{"formula": "SrTaTeO6", "sg": "P-31c, No. 163", "xc": "r2SCAN meta-GGA", "optical absorption per unit volume of a small spherical particle in water between 400 and 700 nm [μm²/μm³]": 9.4, "optical absorption per unit volume of a small spherical particle in water between 700 and 1350 nm [μm²/μm³]": 0.32}
{"formula": "CsAu3Ga2", "sg": "Pnma, No. 62", "xc": "r2SCAN meta-GGA", "optical absorption per unit volume of a small spherical particle in water between 400 and 700 nm [μm²/μm³]": 20, "optical absorption per unit volume of a small spherical particle in water between 700 and 1350 nm [μm²/μm³]": 5.5}
{"formula": "Sr2CaAg6", "sg": "P6/mmm", "xc": "r2SCAN meta-GGA", "optical absorption per unit volume of a small spherical particle in water between 400 and 700 nm [μm²/μm³]": 30, "optical absorption per unit volume of a small spherical particle in water between 700 and 1350 nm [μm²/μm³]": 8.5}
{"formula": "Ba2Ir2GaSn3", "sg": "Cm, No. 8", "xc": "r2SCAN meta-GGA", "optical absorption per unit volume of a small spherical particle in water between 400 and 700 nm [μm²/μm³]": 20, "optical absorption per unit volume of a small spherical particle in water between 700 and 1350 nm [μm²/μm³]": 7.6}